Simulation summary

With DFT-r2SCAN, we obtain for trigonal hafnium niobium carbide Hf2NbC3 [P-3m1] a density of 11.17 g/cm³, an energy above competing phases of 0 meV/atom, a cohesive energy of 7.98 eV/atom and a states at Fermi level of 0.25 per eV per atom.

Calculations on orthorhombic intermetallic Co3Ni5 [Cmmm] with DFT-r2SCAN yield a density of 9.19 g/cm³, an energy above competing phases of 17 meV/atom, a cohesive energy of 4.68 eV/atom and a states at Fermi level of 0.80 per eV per atom.

Calculations on orthorhombic Ga2GeO5 [Pnnm] with r2SCAN+rVV10 yield a density of 4.98 g/cm³, an energy above competing phases of 37 meV/atom and a cohesive energy of 5.06 eV/atom. Experiment gives it a density of 4.98 g/cm³.

With DFT-r2SCAN, we obtain for rhombohedral ordered MgSe0.75S0.25 [R3m] a density of 3.00 g/cm³, an energy above competing phases of 19 meV/atom and a cohesive energy of 3.68 eV/atom.